compound  space group  theory  result
orthorhombic La2O3Te  Immm  r²SCAN+rVV10  mass density 6.79 g/cm3; formation energy with respect to competing phases 143 meV per atom; cohesive energy of the solid 6.25 eV atom⁻¹
monoclinic BiCdS2Br  C2/m  r²SCAN+rVV10  formation energy from the elements -0.73 eV atom⁻¹
tetragonal CsCr2F6  I4_1/amd  r²SCAN+U  mean atomic volume 16.0 A^3/atom
cubic WSBr  F-43m  DFT-HSE06  calculated smallest direct band-gap energy Eg,dir 1.92 eV
orthorhombic MnNb3O6  Immm  DFT-r2SCAN  formation energy from the elements -2.52 eV atom⁻¹
MnCrVS3  Cc  DFT-r2SCAN  formation energy with respect to competing phases 51 meV per atom
tetragonal LiPt2Zn  I4/mmm  DFT-r2SCAN  mean atomic volume 13.6 A^3/atom
monoclinic CaPbBr4  C2/m  DFT-HSE06  calculated smallest direct band-gap energy Eg,dir 4.10 eV
triclinic Cs3NiO6  P-1  a learned potential, which relaxed it where DFT didn't  MLFF-relaxed volume 22.34 A^3/atom; energy of formation from structural optimisation using only a machine-learning force field -1.098 eV atom⁻¹; ML-predicted energy above hull at the ML-relaxed geometry 20 meV per atom
cubic RuZn3  Pm-3m  DFT-r2SCAN  mass density 9.24 g/cm3; cohesive energy of the solid 2.85 eV atom⁻¹; density of states at the Fermi level 0.33 per eV per atom
hexagonal YNi2  P6/mmm  DFT-r2SCAN  mass density 6.69 g/cm3; formation energy with respect to competing phases 28 meV per atom; cohesive energy of the solid 4.82 eV atom⁻¹; density of states at the Fermi level 0.35 per eV per atom
TlCu(CN)2  P4/mmm  DFT-HSE06  formation energy from the elements 0.32 eV atom⁻¹
TlCrCl3  Imma  r²SCAN+rVV10  mean atomic volume 23.6 A^3/atom
hexagonal Cs2Ni3Tl2Sn5  P6/mmm  a learned potential, which relaxed it where DFT didn't  MLFF-relaxed volume 29.37 A^3/atom; energy of formation from structural optimisation using only a machine-learning force field -0.216 eV atom⁻¹; ML-predicted energy above hull at the ML-relaxed geometry 69 meV per atom
monoclinic NaScSi2O6  C2/c  G0W0@r²SCAN  calculated difference between the direct and fundamental G0W0 band gaps without excitonic effects 0.00 eV
monoclinic Na2MnSiO4  Pc  DFT-r2SCAN  mass density 3.08 g/cm3; formation energy with respect to competing phases -6 meV per atom; cohesive energy of the solid 5.07 eV atom⁻¹